Calculated properties

| Crystal | Case | Method | Remark | Result |
|---|---|---|---|---|
| amorphous InGaZnO4 generated with a cooling rate of 3 K/ps | In atom (bonded to 4 O and 1 H; to 6 O without the defect; 1.77 Å from the defect) at an O vacancy holding one H (charge -1; as H on metal; the missing O was bonded to 1 In, 1 Ga and 2 Zn; nearest metals Zn at 1.3 Å, Ga at 1.9 Å, Zn at 1.9 Å, In at 2.6 Å and Ga at 3.2 Å) | LAK on r2SCAN geometries | such values missed their lab check, which had only other elements; a learned potential made the glass; it may ionize in a larger cell; metals trap two of the electrons, and in HSE06 such forms are almost never as stable as charge +1 | ¹¹⁵In NQCC (C_Q) -392 MHz |
| glassy In2O3 | In atom (with a share of the trapped electrons; neighbours O at 2.15, 2.17 and 2.31 Å; nearest metal In at 2.99 Å; 1.66 Å from the defect) at an O vacancy with one H 2.5 Å away (charge -1; as H on metal; the missing O was bonded to 3 In; the metals nearest to the vacant site are In at 1.7 Å, In at 2.0 Å, In at 2.5 Å, In at 3.3 Å and In at 4.0 Å) | LAK on r2SCAN geometries | such values missed their lab check, which had only other elements; a learned potential made the glass; it may ionize in a larger cell; metals trap two of the electrons, and in HSE06 such forms are almost never as stable as charge +1 | ¹¹⁵In NQCC (C_Q) -306 MHz; EFG asymmetry parameter η 0.68 |
| amorphous In-Ga-Zn oxide (In:Ga:Zn = 3:1:1) | In atom (bonded to 5 O; 3.86 Å from the defect) at an O vacancy holding two H (charge 0; as two H on metals; the missing O was bonded to 2 In and 1 Ga; nearest metals In at 1.8 Å, Ga at 2.0 Å, In at 2.9 Å, Zn at 3.1 Å and In at 3.3 Å) | HSE06 on r2SCAN geometries | such values missed their lab check, which had only other elements; a learned potential made the glass; includes a lasting rearrangement of the glass | ¹¹⁵In NQCC (C_Q) 326 MHz |
| amorphous In-Ga-Zn oxide (In:Ga:Zn = 1:1:4) | In atom (bonded to 5 O at 2.06 to 2.27 Å), defect-free, quenched sample 6 | r2SCAN with semicore states | such values missed their lab check, which had only other elements; a learned potential made the glass | ¹¹⁵In NQCC (C_Q) -316 MHz |
| indium gallium oxide (amorphous, 3 In per 1 Ga) | In atom (bonded to 6 O; 3.74 Å from the defect) at interstitial H (charge -1; as H on metal; nearest metals In at 1.8 Å, Ga at 2.1 Å, In at 2.7 Å, In at 2.9 Å and In at 3.3 Å) | HSE06 on r2SCAN geometries | such values missed their lab check, which had only other elements; a learned potential made the glass; usually not the lowest form at this charge; the sign means little, as η is near 1 | ¹¹⁵In NQCC (C_Q) -120 MHz |
| indium zinc oxide (amorphous, 1 In per 3 Zn) | In atom (bonded to 5 O at 2.09 to 2.24 Å), pristine, quenched model 7 | LAK on r2SCAN geometries | such values missed their lab check, which had only other elements; a learned potential made the glass | ¹¹⁵In NQCC (C_Q) 347 MHz |
| amorphous InGaZnO_x (In/Ga/Zn molar ratio 2/1/1) | In atom (bonded to 6 O; 2.88 Å from the defect) at interstitial H (charge +1; as a hydroxyl; nearest metals In at 2.5 Å, In at 2.5 Å, Ga at 2.5 Å, Ga at 2.5 Å and In at 2.9 Å) | HSE06 on r2SCAN geometries | such values missed their lab check, which had only other elements; a learned potential made the glass | ¹¹⁵In NQCC (C_Q) 229 MHz |
| amorphous InGaZnO_x (In/Ga/Zn molar ratio 1/4/1) | In atom (bonded to 5 O at 2.01 to 2.46 Å), pristine, quenched model 5 | r2SCAN with semicore states | such values missed their lab check, which had only other elements; a learned potential made the glass | ¹¹⁵In NQCC (C_Q) 412 MHz |
| indium zinc oxide (amorphous, 5 In per 1 Zn) | In atom (bonded to 5 O at 2.04 to 2.41 Å), pristine, quenched model 7 | LAK on r2SCAN geometries | such values missed their lab check, which had only other elements; a learned potential made the glass | ¹¹⁵In NQCC (C_Q) 151 MHz |
| amorphous In-Zn oxide (In:Zn = 1:1) | In atom (bonded to 6 O; 3.89 Å from the defect) at an O vacancy (charge +2; the missing O was bonded to 1 In and 3 Zn; nearest metals In at 1.9 Å, Zn at 2.2 Å, Zn at 2.6 Å, Zn at 3.0 Å and Zn at 3.3 Å) | r2SCAN meta-GGA | such values missed their lab check, which had only other elements; a learned potential made the glass; includes a lasting rearrangement of the glass | ¹¹⁵In NQCC (C_Q) 287 MHz; EFG asymmetry parameter η 0.44 |
| amorphous InGaZnO_x (In/Ga/Zn molar ratio 3/1/2) | In atom (bonded to 5 O; 3.85 Å from the defect) at an O vacancy (charge +2; the missing O was bonded to 4 In; nearest metals In at 2.3 Å, In at 2.4 Å, In at 2.5 Å, In at 2.6 Å and Ga at 3.5 Å) | LAK on r2SCAN geometries | such values missed their lab check, which had only other elements; a learned potential made the glass | ¹¹⁵In NQCC (C_Q) -211 MHz |
| amorphous InGaZnO_x (In/Ga/Zn molar ratio 1/2/1) | In atom (bonded to 4 O; to 5 O without the defect; 2.09 Å from the defect) at an O vacancy (charge +2; the missing O was bonded to 1 In, 1 Ga and 1 Zn; nearest metals In at 2.1 Å, Zn at 2.3 Å, Ga at 2.6 Å, Ga at 3.7 Å and Ga at 3.9 Å) | r2SCAN meta-GGA | such values missed their lab check, which had only other elements; a learned potential made the glass; the sign means little, as η is near 1 | ¹¹⁵In NQCC (C_Q) -337 MHz; EFG asymmetry parameter η 0.94 |
| amorphous InGaZnO_x (In/Ga/Zn molar ratio 10/1/1) | In atom (bonded to 6 O; 3.86 Å from the defect) at an O vacancy (charge +2; the missing O was bonded to 4 In; nearest metals In at 2.1 Å, In at 2.2 Å, In at 2.5 Å, In at 2.7 Å and In at 3.0 Å) | HSE06 on r2SCAN geometries | such values missed their lab check, which had only other elements; a learned potential made the glass; includes a lasting rearrangement of the glass | ¹¹⁵In NQCC (C_Q) -186 MHz |
| amorphous InGaZnO_x (In/Ga/Zn molar ratio 3/2/1) | In atom (bonded to 6 O at 2.11 to 2.64 Å), pristine, quenched model 3 | r2SCAN with semicore states | such values missed their lab check, which had only other elements; a learned potential made the glass | ¹¹⁵In NQCC (C_Q) 299 MHz |
| amorphous InGaZnO_x (In/Ga/Zn molar ratio 1/1/2) | In atom (with a share of the trapped electrons; neighbours O at 2.09, 2.23, 2.23 and 2.42 Å; nearest metal Zn at 2.74 Å; 4.04 Å from the defect) at interstitial H (charge -1; as a hydroxyl; nearest metals Zn at 2.2 Å, In at 2.4 Å, Zn at 2.4 Å, Zn at 2.7 Å and Zn at 3.0 Å) | LAK on r2SCAN geometries | such values missed their lab check, which had only other elements; a learned potential made the glass; it may ionize in a larger cell; metals trap two of the electrons, and in HSE06 such forms are almost never as stable as charge +1 | ¹¹⁵In NQCC (C_Q) -187 MHz; EFG asymmetry parameter η 0.38 |
| amorphous InGaZnO_x (In/Ga/Zn molar ratio 2/3/1) | In atom (bonded to 5 O; 3.38 Å from the defect) at interstitial H (charge +1; as a hydroxyl; nearest metals Zn at 2.5 Å, In at 2.7 Å, Zn at 2.7 Å, In at 2.8 Å and Ga at 3.1 Å) | LAK on r2SCAN geometries | such values missed their lab check, which had only other elements; a learned potential made the glass; includes a lasting rearrangement of the glass | ¹¹⁵In NQCC (C_Q) 222 MHz |
| amorphous In-Ga-Zn oxide (In:Ga:Zn = 2:1:3) | In atom (bonded to 6 O at 2.08 to 2.59 Å), defect-free, quenched sample 6 | LAK on r2SCAN geometries | such values missed their lab check, which had only other elements; a learned potential made the glass; the sign means little, as η is near 1 | ¹¹⁵In NQCC (C_Q) 159 MHz |
| amorphous In-Ga-Zn oxide (In:Ga:Zn = 4:1:1) | In atom (bonded to 5 O; to 6 O without the defect; 2.49 Å from the defect) at an O vacancy (charge +2; the missing O was bonded to 4 In; nearest metals In at 2.2 Å, In at 2.5 Å, In at 2.5 Å, In at 2.6 Å and In at 3.1 Å) | HSE06 on r2SCAN geometries | such values missed their lab check, which had only other elements; a learned potential made the glass | ¹¹⁵In NQCC (C_Q) -280 MHz |
| indium gallium oxide (amorphous, 1 In per 2 Ga) | In atom (bonded to 4 O; 3.12 Å from the defect) at interstitial H (charge -1; as H on metal; nearest metals In at 1.7 Å, In at 2.3 Å, Ga at 3.0 Å, In at 3.1 Å and Ga at 3.1 Å) | LAK on r2SCAN geometries | such values missed their lab check, which had only other elements; a learned potential made the glass; usually not the lowest form at this charge | ¹¹⁵In NQCC (C_Q) -291 MHz |
| amorphous In-Zn oxide (In:Zn = 1:2) | In atom (bonded to 6 O; 2.87 Å from the defect) at interstitial H (charge +1; as a hydroxyl; nearest metals Zn at 2.3 Å, In at 2.5 Å, In at 2.6 Å, In at 2.8 Å and In at 2.9 Å) | HSE06 on r2SCAN geometries | such values missed their lab check, which had only other elements; a learned potential made the glass | ¹¹⁵In NQCC (C_Q) 222 MHz |
| indium gallium oxide (amorphous, 2 In per 1 Ga) | In atom (with a share of the trapped electrons; neighbours O at 2.05, 2.25 and 2.35 Å; H at 2.23 Å; nearest metal In at 2.91 Å; 1.71 Å from the defect) at an O vacancy with one H 2.6 Å away (charge -1; as H on metal; the missing O was bonded to 3 In and 1 Ga; the metals nearest to the vacant site are In at 1.7 Å, Ga at 2.2 Å, In at 2.2 Å, Ga at 2.5 Å and Ga at 3.5 Å) | LAK on r2SCAN geometries | such values missed their lab check, which had only other elements; a learned potential made the glass; metals trap two of the electrons, and in HSE06 such forms are almost never as stable as charge +1 | ¹¹⁵In NQCC (C_Q) -446 MHz; EFG asymmetry parameter η 0.74 |
| indium zinc oxide (amorphous, 2 In per 1 Zn) | In atom (neighbours O at 2.06, 2.07, 2.18 and 2.23 Å; H at 1.83 Å; nearest metal Zn at 3.22 Å; 1.83 Å from the defect) at an O vacancy holding one H (charge -1; as H on metal; the missing O was bonded to 3 In; nearest metals In at 1.8 Å, In at 2.0 Å, In at 3.0 Å, In at 3.5 Å and Zn at 3.5 Å) | LAK on r2SCAN geometries | such values missed their lab check, which had only other elements; a learned potential made the glass; it may ionize in a larger cell; metals trap two of the electrons, and in HSE06 such forms are almost never as stable as charge +1; includes a lasting rearrangement of the glass | ¹¹⁵In NQCC (C_Q) -168 MHz; EFG asymmetry parameter η 0.36 |
| amorphous In-Ga-Zn oxide (In:Ga:Zn = 2:1:2) | In atom (bonded to 5 O; 2.96 Å from the defect) at interstitial H (charge -1; as H on metal; nearest metals Zn at 1.7 Å, Zn at 1.8 Å, In at 3.0 Å, Ga at 3.0 Å and In at 3.2 Å) | LAK on r2SCAN geometries | such values missed their lab check, which had only other elements; a learned potential made the glass; usually not the lowest form at this charge; the sign means little, as η is near 1 | ¹¹⁵In NQCC (C_Q) 192 MHz |
| indium gallium oxide (amorphous, 1 In per 1 Ga) | In atom (bonded to 4 O and 1 H; to 5 O without the defect; 2.01 Å from the defect) at an O vacancy holding two H (charge +2; as one H on metal and a hydroxyl; the missing O was bonded to 3 In and 1 Ga; nearest metals In at 2.0 Å, In at 2.2 Å, Ga at 2.4 Å, In at 2.8 Å and In at 3.8 Å) | LAK on r2SCAN geometries | such values missed their lab check, which had only other elements; a learned potential made the glass | ¹¹⁵In NQCC (C_Q) 174 MHz |
| amorphous In-Ga-Zn oxide (In:Ga:Zn = 5:1:3) | In atom (bonded to 5 O; 2.83 Å from the defect) at interstitial H (charge +1; as a hydroxyl; nearest metals In at 2.6 Å, In at 2.6 Å, In at 2.7 Å, In at 2.7 Å and In at 2.8 Å) | LAK on r2SCAN geometries | such values missed their lab check, which had only other elements; a learned potential made the glass; the sign means little, as η is near 1 | ¹¹⁵In NQCC (C_Q) -214 MHz |
| amorphous InGaZnO_x (In/Ga/Zn molar ratio 5/1/6) | In atom (with a share of the trapped electrons; neighbours O at 2.05, 2.18 and 2.21 Å; nearest metal In at 2.90 Å; 2.69 Å from the defect) at an O vacancy holding one H (charge -1; as H on metal; the missing O was bonded to 1 In and 2 Zn; nearest metals Zn at 1.9 Å, Zn at 2.0 Å, In at 2.4 Å, In at 2.7 Å and Zn at 2.8 Å) | r2SCAN meta-GGA | such values missed their lab check, which had only other elements; a learned potential made the glass; metals trap two of the electrons, and in HSE06 such forms are almost never as stable as charge +1 | ¹¹⁵In NQCC (C_Q) -279 MHz; EFG asymmetry parameter η 0.73 |
| amorphous InGaZnO_x (In/Ga/Zn molar ratio 1/3/2) | In atom (bonded to 5 O; 3.29 Å from the defect) at interstitial H (charge +1; as a hydroxyl; nearest metals Ga at 2.4 Å, In at 2.5 Å, In at 2.5 Å, Zn at 2.7 Å and Ga at 2.9 Å) | LAK on r2SCAN geometries | such values missed their lab check, which had only other elements; a learned potential made the glass | ¹¹⁵In NQCC (C_Q) 255 MHz |